Calculated properties

r2SCAN+rVV10 on rev-vdW-DF2 geometries run on bare CoSi2(111), ending in a Si-Co-Si trilayer, ordered monolayer of the carboxylic acid C11H5F17O2 (R-COOH → RCOO* + ½ H2, R = 1H,1H,2H,2H-perfluorodecyl) (remark: this kind of calculation missed its lab check) finished: packing density with the lowest energy per molecule (out of 2.34, 2.73 and 3.28) = 3.28 molecules/nm²
PBE0-D3(BJ)//ωB97X-D3(BJ) run on gaseous SeCl(NEt2), name: chloro(diethylamido)selenium (remark: not checked against measurements; an electronic state is unsure) finished: anion vertical detachment energy (the anion is in loosely held pieces) = 3.96 eV
r2SCAN+rVV10 run on AlMe2(OiPr) adsorbed on bare β-Ga2O3(010), molecular adsorption, coverage 0.73 nm⁻² (remark: not checked against measurements; counts from the monomer, though the vapour can be largely dimers; the surface is metastable, as it has a lower form; at best metastable, as a reacted form is lower in r2SCAN+rVV10) finished: adsorption energy (negative if bound) = -4.34 eV
DFT-r2SCAN run on a-In–Ga–Zn–O with cation ratio In:Ga:Zn = 1:3:2, O atom (bonded to 2 Ga and 2 Zn; 3.24 Å from the defect) at an O vacancy (charge +2; the missing O was bonded to 1 In, 1 Ga and 2 Zn; nearest metals Ga at 1.9 Å, Zn at 2.3 Å, Zn at 2.3 Å, In at 2.8 Å and Zn at 3.4 Å) (remark: such values missed their lab check; a learned potential made the glass) finished: quadrupole coupling C_Q of ¹⁷O = 2.75 MHz, field-gradient asymmetry η = 0.85
HISS run on wurtzite GaN (P63mc), As on N's site next to F on N's site, net spin 1 μB at charge +1 and 0 μB at charge 0 (remark: one charge is never the lowest (negative U)) finished: mass-weighted displacement ΔQ between the charge states (+1/0) = 3.29 amu^½ Å, largest displacement of an atom between the charge states (+1/0) = 0.31 Å
PBEsol on HSE06 geometries run on HfO2 (Pca21), W on Hf's site, charge -3, spin 1/2, about C1 symmetry, nucleus: W with 5 O at 2.03 to 2.32 Å and 1 Hf at 2.92 Å, part of the defect and with the most spin (remark: transition-metal guests' couplings missed their lab check; much of the isotropic part may be the PAW potential's error; the PAW potential made test molecules' isotropic parts too large; the electron may be partly the host's own; the orbital term is left out, and may be large; the isotropic part lacks core polarization) finished: isotropic ¹⁸³W hyperfine coupling a = -12.7 MHz
HSE06 ΔSCF on r2SCAN geometries run on Si, substitutional Te next to substitutional Pt, charge +2, atom: Te with 3 Si at 2.57 to 2.59 Å and 1 Pt at 2.59 Å, part of the defect (remark: such values missed their lab check, which had only other elements; one k-point can split like atoms by about 0.3 eV) finished: core-level Te 3d binding-energy shift (relative to Te on Si's site at charge +2) = -0.52 eV
DD-r2SCAN run on β-N4Si3, N vacancy next to B incorporated on the Si sublattice, on N bonded to 3 Si at 1.73 Å on average, magnetization 0 μB per cell at charge +2 and 1 μB per cell at charge +1 (remark: one charge is never the lowest (negative U); such values missed their lab check) finished: vertical emission energy if radiative (electron capture at charge +2) = 2.60 eV, vertical photoionization energy (electron release from charge +1) = 6.84 eV, vertical emission energy if radiative (hole capture at charge +1) = 0.11 eV, vertical photoionization energy (hole release from charge +2) = 4.35 eV
DFT-PBEsol run on single adatom of Ru on Ta(110) with one quarter of its top-layer sites taken by Pb (remark: not checked against measurements; the added element's arrangement is assumed) finished: barrier for exchange with a surface atom = 0.859 eV
RPBE//rev-vdW-DF2 run on reaction Zr(N(CH3)2)3Cp(g) + 4 SiH3Cl(g) → ZrSi2(s) + CpH(g) + 3 CH3NCH2(g) + 2 SiCl2(g) + 7 H2(g) (remark: this method missed its lab check, putting depositions too far uphill) finished: electronic reaction energy = 5.71 eV, reaction free energy with each gas at 1 bar (200 °C) = -0.02 eV, reaction free energy with each gas at 1 bar (300 °C) = -1.05 eV, reaction free energy with each gas at 1 bar (400 °C) = -2.10 eV
DFT-r2SCAN run on an extra Ag atom in amorphous Al2O3, charge 0, mean over cells' lowest sites (remark: not checked against measurements; a learned potential made the glass; the glass settled further in some cells) finished: solution energy (against bulk Ag) = 2.68 eV, solution energy (against a free Ag atom) = -0.19 eV
r2SCAN+rVV10 run on vitreous As2Se3, one He atom, energetically preferred site in one glass model, centered 2.81 Å from the nearest atom of the unperturbed network, closest approach He–Se at 3.12 Å, guest at rest (remark: a learned potential made the glass) finished: Bader charge of He = -0.03 e, largest displacement of an atom of the glass = 0.42 Å, strain energy of the glass = 0.02 eV
r2SCAN on HSE06 geometries run on 4H-CSi (P63mc), Au incorporated on the Si sublattice, 4H polytype, charge -2, spin 1/2, on the hexagonal site of Si, about Cs symmetry, nucleus: Si with 4 C at 1.80 to 1.91 Å, 3.07 Å from the atom with the most spin, mean of 2 alike (remark: the isotropic part lacks core polarization) finished: isotropic ²⁹Si hyperfine coupling a = -13.7 MHz, axial ²⁹Si hyperfine coupling b (A∥ = a + 2b) = -0.67 MHz
RPBE//rev-vdW-DF2 run on *MoF6 + *Si → *MoF5 + *SiF on Mo(111) (remark: this method puts whole depositions too far uphill) finished: reaction energy (each species adsorbed separately) = -1.22 eV
ωB97M-V//ωB97X-D3(BJ) run on the gas-phase abstraction Pt(CH3)3Cp + CH3 → Pt(CH2)(CH3)2Cp + CH4 finished: Eckart tunneling factor at the highest transition state (100 °C) = 12, Eckart tunneling factor at the highest transition state (200 °C) = 4.2, Eckart tunneling factor at the highest transition state (300 °C) = 2.6, Eckart tunneling factor at the highest transition state (400 °C) = 2
r2SCAN-D4/SMD//B3LYP-D4 run on HF2⁻-induced splitting of Ge(OH)F2-OGe(OH)3 (GeO2 model cluster) at its Ge–O bond under aqueous conditions, associative alternative to the lowest reaction path identified, at 1 M etchant with 3 more explicit waters (remark: this method missed its lab check) finished: Gibbs energy barrier at 25 °C (largest rise from the reactants or any minimum reached first) = 40.9 kJ/mol
DFT-r2SCAN run on interfacial Nb at coincident Cu(111)/Ru(0001), Γ = 1/0.72 atoms/nm², 13:12 interface supercell, twisted by 16.1°, Ru lattice strained -2.7% and -2.7% (remark: this method missed its lab check; an idealized interface, with no sites tried inside the Ru; the conductor would break within itself first) finished: Rice-Wang change in the work of separation per solute atom (negative if embrittling) (solute on the Cu fracture surface) = 1.05 eV, change in the work of separation per area (solute on the Cu fracture surface) = 0.23 J/m²
RPBE on r2SCAN geometries run on tetragonal N3Nb4 (I4/mmm), dissolved La, rich limits from the elemental reference phases or the onset of spontaneous vacancy formation, neglecting secondary compound phases (remark: the same calculation in r2SCAN missed its lab check) finished: equilibrium activation energy of diffusion by Nb vacancies, from its most stable site (Nb-rich) = 4.37 eV, equilibrium activation energy of diffusion by Nb vacancies, from its most stable site (N-rich) = 3.00 eV
HSE06 on r2SCAN+rVV10 geometries run on HfO2:Sc (Pca2₁, 12.5% cation-site substitution, 3.12% of O sites vacant for charge balance), Hf28Sc4O62 SQS (one configuration), (111) film strained biaxially by 0%, collective polarization reversal with role reversal of polar and spacer layers (remark: the band's highest image may be no saddle) finished: calculated band gap (at the transition state) = 5.4 eV
r2SCAN+rVV10 run on α-cristobalite SiO2(101) with 4.9 single silanols per nm², band of the O-H stretch of hydrogen-bonded OH bonded to Hf (one mode per cell) at the reacting site before the step O-Hf(C5H5)(NMe2)(OH)* + H2O → O-Hf(C5H5)(OH)2* + HNMe2 (earlier: HfCp(NMe2)3 binds at O-H and loses NMe2 as HNMe2, then H2O replaces the grafted group's NMe2 with OH, releasing HNMe2), 1.6 nm² cell (remark: such values missed their lab check in r2SCAN+rVV10; rough for a hydrogen-bonded group) finished: anharmonic wavenumber (Morse estimate) = 3453 cm-1
B3LYP-D4/C-PCM run on the aqueous oxidation of the Si-Si bond of SiH3-SiH3 (a cluster model of silicon) by H2O2, no further explicit waters, etchant at 1 mol/L, one-step oxidation (remark: this method missed its lab check) finished: Gibbs energy rise at 25 °C (between the two points that set ωB97M-V's barrier) = 167.9 kJ/mol
DFT-r2SCAN run on cubic Ni3Si (Pm-3m), dissolved Au, rich limits from the elemental reference phases or the onset of spontaneous vacancy formation, neglecting secondary compound phases (remark: not checked against measurements) finished: equilibrium activation energy of diffusion as an interstitial, from its most stable site (Ni-rich) = 5.17 eV, equilibrium activation energy of diffusion as an interstitial, from its most stable site (Si-rich) = 5.60 eV
HSE06 on r2SCAN geometries run on amorphous In-Zn oxide (In:Zn = 2:1), O atom (bonded to 3 In; 3.95 Å from the defect) at an O vacancy holding one H (charge -1; as H on metal; the missing O was bonded to 2 In and 1 Zn; nearest metals In at 1.4 Å, In at 2.0 Å, Zn at 3.1 Å, Zn at 3.2 Å and In at 3.7 Å) (remark: such values missed their lab check; a learned potential made the glass; metals trap two of the electrons, and in HSE06 such forms are almost never as stable as charge +1; includes a lasting rearrangement of the glass) finished: quadrupole coupling C_Q of ¹⁷O = 3.41 MHz
DD-PBE0 on HSE06 geometries run on AlN, Si incorporated on the Al sublattice next to Mg incorporated on the Al sublattice, charge +1, spin 1/2, about C1 symmetry, nucleus: Si with 4 N at 1.74 to 1.79 Å, part of the defect, 3.78 Å from the atom with the most spin finished: net spin on the atom (in its Voronoi cell) = 0.000 electrons
r2SCAN on r2SCAN+rVV10 geometries run on GaAs(110) (clean surface), Al atom (in C2H6Al; bonded to 2 C, and to 2 As of the surface) of the adsorbed product of the step AlMe3 → AlMe2* + Me*, coverage = 0.74/nm2 (remark: the product may have lower forms) finished: Bader charge of Al (ground state) = 2.17 e, Bader charge of Al (with the core hole, counting its charge) = 1.73 e, adsorbate's gain of Bader electrons with the core hole (which overstates the charge transfer) = 0.93
rev-vdW-DF2 run on reaction Al(N(CH3)2)I* → Al(N(CH3)2)* + I* on Al/Cu-terminated η2-CuAl(001) (axes b < c < a) finished: Al-I distance in the transition state (breaking bond) = 3.24 Å, magnitude of the transition state's imaginary frequency (rigid slab) = 39 cm-1, net Bader charge on the adsorbate in the transition state = -0.92 e, zero-point correction to the forward barrier = -0.02 eV
HISS run on interstitial H near the interface of nitrided SiO2 on 4H-SiC(11-20), 3.7 Å into the 4H-SiC from interface 1, bonded to 1 C + 1 Si at charge +1, bonded to 3 Si at charge -1 (remark: one site in one model; the same calculation in HSE06 missed its lab check) finished: transition level above valence band of 4H-SiC (+1/-1) = 2.22 eV
optB88-vdW//rev-vdW-DF2 run on the reaction Si3H8* → SiH3SiHSiH3* + H* on Si-terminated IrSi(011) (axes b < a < c) precovered with 8.9 Cl per nm², 1.57 nm² cell (remark: the same calculation in rev-vdW-DF2 missed its lab check on clean surfaces' barriers; it binds differently on the clean surface; the clean surface's value is doubtful) finished: energy of the transition state less that on the clean surface, both relative to the gas = 0.86 eV
HSE06-D3(BJ)//r2SCAN+rVV10 run on HfF4(100), ligand transfer F* + HBr → Br* + HF, which hands Br to a top Hf atom (originally bonded to 6 F), 1.52 nm² surface cell (remark: r2SCAN+rVV10 missed its lab check on barriers; a lower path may exist) finished: activation barrier (from the adsorbed state) = 0.59 eV, transition-state energy (relative to the separated reactants) = -0.01 eV, reverse barrier (from the adsorbed products) = 0.26 eV
PBEsol ΔSCF on r2SCAN+rVV10 geometries run on clean Rh(111), C atom (bonded to 3 H and C; one of 3 alike) of intact adsorbed tBuOH, coverage = 1.01/nm2 (remark: its lab check passed, but had no case like this) finished: core-level C 1s binding energy (from the Fermi level, calibrated to one measured line) = 284.39 eV
DFT-r2SCAN run on indium zinc oxide (amorphous, 1 In per 2 Zn), O atom (bonded to 2 In and 2 Zn; 3.84 Å from the defect) at an O vacancy holding one H (charge +1; as H on metal; the missing O was bonded to 2 In and 2 Zn; nearest metals Zn at 1.9 Å, In at 2.1 Å, In at 2.2 Å, Zn at 2.7 Å and Zn at 3.4 Å) (remark: such values missed their lab check; a learned potential made the glass; includes a lasting rearrangement of the glass) finished: quadrupole coupling C_Q of ¹⁷O = 1.55 MHz, field-gradient asymmetry η = 0.68
DFT-r2SCAN run on indium zinc oxide (amorphous, 1 In per 1 Zn), O atom (bonded to 1 In and 3 Zn; 3.20 Å from the defect) at an O vacancy holding one H (charge -1; as H on metal; the missing O was bonded to 1 In and 2 Zn; nearest metals Zn at 1.7 Å, Zn at 1.9 Å, In at 2.1 Å, Zn at 3.3 Å and Zn at 3.5 Å) (remark: not checked against measurements; a learned potential made the glass; it may ionize in a larger cell; metals trap two of the electrons, and in HSE06 such forms are almost never as stable as charge +1; without the cell's charged background, about 0.2 eV higher per unit of positive charge; with the core hole its sign may differ) finished: initial-state O 1s binding-energy shift (relative to its element's mean in the defect-free film) = 0.08 eV, initial-state O 1s binding-energy shift (relative to the same atom without the defect) = 0.01 eV